DFT results

LaAg$_{2}$Al$_{5}$ (space group Immm, No. 71) was studied in r2SCAN meta-GGA, where its volume equals 19.5 Å³ per atom.